Within r2SCAN, substitutional Ca on the Ga site at a pure-edge threading dislocation (b = a) in GaN (space group No. 186) (Burgers vector 1/3⟨11-20⟩, line along [0001], glide plane (1-100), core structure: 5/7 ring, one defect per 10.4 Å of line) is found to have a distance from Ca to its nearest atom (at the core, charge 0) of 2.30 Å, a Löwdin charge of Ca (at the core, charge 0) of 1.80 e, a distance of its best site from the core's centre (charge 0) of 3.6 Å and an excess Voronoi volume of its best site in the clean core (charge 0) of 14.3 %.
Within binary-encounter-Bethe (BEB) theory on Hartree-Fock orbitals with an ωB97M-V threshold, gaseous Mn(OH)(CO)3 (name: tricarbonyl(hydroxo)manganese) (remark: not checked against measurements; its ionization threshold is unsure) is found to have an electron-impact ionization rate coefficient (Maxwellian electrons, kT = 2 eV) of 1.9e-16 m³/s.
Randomly placed Al atoms on Si sites in NiSi (space group Pnma) (6.2 per 100 lattice sites, or 12% of the Si sites, atoms at rest, averaged over directions) was studied in PBEsol + Kubo-Greenwood (remark: over 15% unsure, as the sampled cells differ; the extrapolation to zero broadening is over 20% unsure), where its residual resistivity equals 14.9 μΩ cm and its residual resistivity per defect concentration equals 2.4 μΩ cm per % of sites.
Within optB86b-vdW, a bilayer of BiTeI (Te-Bi-I from the bottom) on BiTeI (I-Bi-Te from the bottom) in AcB CbA stacking (bottom-up stacking notation, uppercase anions) (remark: not checked against measurements) is found to have an interlayer shear mode of rigid layers of 10.7 cm-1 and an interlayer breathing mode of rigid layers of 22.3 cm-1.
Within RPBE//rev-vdW-DF2, the reaction Rh(EtCp)(chd)* → Rh(cyclo[C(CHCH3)CHCHCHCH])(chd)* + H* on Rh(211) precovered with 7.9 NH per nm² (1.78 nm² cell, chd: 1,3-cyclohexadiene) is found to have an energy of the transition state relative to the gas-phase reactant of 1.81 eV.
Within ωB97X-D3(BJ), the transition-state structure of the silylation Al(N(CH3)2)3 + Si2H6 = Al(N(CH3)2)2(SiH3) + SiH3N(CH3)2 in the gas phase (singlet PES) is found to have a Si-N distance (forming bond) of 1.96 Å and a Si-N Mayer bond order (forming bond) of 0.60.
polar orthorhombic (Pca21) Hf0.5Zr0.5O2 with Y on 9.38% of the cation sites and V on 9.38% of the cation sites (σ = 0, Hf13Zr13Y3V3O64 SQS (one configuration), monodomain, direction 1 = longest axis, direction 3 = +P defined from the fluorite structure) was studied in r2SCAN (remark: not checked against measurements; the polar phase is strongly distorted; uncertain, as one strain is very soft), where its piezoelectric constant d31 equals -11.8 pm/V, its piezoelectric constant d32 equals -6.5 pm/V, its piezoelectric constant d15 equals -73.5 pm/V and its piezoelectric constant d24 equals 8.6 pm/V.
Within G0W0 from r2SCAN + r2SCAN relaxation energies, Ni at an interstitial site in Al8As7Sb (space group No. 216) (chemically ordered alloy) (remark: a lower state may be missing; less sure for a partly filled d or f shell; not converged with the cell's size; not checked against measurements) is found to have a transition level above valence band (+1/0) of 0.60 eV.
Within RPBE//r2SCAN+rVV10, the reaction Ca* + 2 HCl(g) + NH3(g) → Ca vacancy holding 2 H + CaCl2(NH3)(g) at a top Ca atom (originally bonded to 5 O) on clean CaO(100) surface (1.37 nm² surface cell) (remark: not checked against measurements) is found to have an overall reaction energy per atom removed of -1.19 eV.
Within transition-state theory on PBEsol, an isolated Ru adatom at the A-type step (square microfacet) of Ru(0001), with every third edge site occupied by Co (remark: the same calculation in r2SCAN+rVV10 missed its lab check on barriers; functionals disagree on its spin; the added element's arrangement is assumed) is found to have a rate per path of descending the step by a hop (25 °C) of 3e-05 s⁻¹, a rate per path of descending the step by a hop (100 °C) of 0.078 s⁻¹, a rate per path of descending the step by a hop (250 °C) of 620 s⁻¹ and a rate per path of descending the step by a hop (400 °C) of 90000 s⁻¹.
CH3OH* → CH3* + OH* on Al-terminated Ni2Al3(10-11) was studied in rev-vdW-DF2, where its C-O distance in the transition state (breaking bond) equals 2.06 Å, its magnitude of the transition state's imaginary frequency (rigid slab) equals 390 cm-1, its net Bader charge on the adsorbate in the transition state equals -0.60 e and its zero-point correction to the forward barrier equals -0.16 eV.
An ordered monolayer of the carboxylic acid C7HF5O2 (R-COOH → RCOO* + ½ H2, R = pentafluorophenyl) on bare (100)-oriented copper surface (Γ = 3.16 molecules nm⁻², 2/cell) was studied in optB88-vdW on rev-vdW-DF2 geometries (remark: this kind of calculation missed its lab check; such changes were mostly too negative; noisy by about 0.05 eV), where its change in work function on coating equals 0.17 eV.
An O interstitial in monoclinic Ga2O3 (total spin moment of 0 μB in the 0 charge state and 1 μB in the -1 charge state, with a metastable structure in the 0 charge state) was studied in HSE06 (remark: one charge is never the lowest (negative U); such values missed their lab check), where its relaxation energy (charge 0, from the geometry of charge -1) equals 2.78 eV.
Within PBEsol, Mn on Ga's site in zinc-blende GaSb (space group F-43m) (charge -1, 5 unpaired electrons) (remark: the host's gap nearly or wholly closes in this functional) is found to have an on-site force constant of Mn (in any direction) of 7.3 eV/Å².
A germanium divacancy in zinc-blende GeSi (ordered compound, not a random alloy, M_tot(q = 0) = 0 μB, M_tot(q = -1) = 1 μB) was studied in HSE06 (remark: the same atoms are lower as another defect; the spin is unsure; may be a broken-symmetry spin state; from an extrapolated curve; such barriers missed their lab check, and real ones can be far lower), where its classical capture barrier from the configuration-coordinate curves (hole capture at charge -1) equals 0.20 eV.
Within PBEsol ΔSCF on r2SCAN+rVV10 geometries, a surface Hf atom (bonded to 6 O, and to N of the adsorbate; 0.9 Å below the adsorbate-free surface's top heavy atom; one of 3 alike) beside the adsorbed product of the step Ta(NMe2)5 → Ta(NMe2)4* + NMe2* on bare monoclinic HfO2(-111) (coverage 0.76 per nm²) (remark: its lab check passed, but had no case like this; its calibration, in a metal, may not carry over; the product may have lower forms; less sure for a transition metal in a compound) is found to have a core-level Hf 4f7/2 binding energy (from the vacuum level of the adsorbate-free surface, calibrated to one measured line) of 21.20 eV.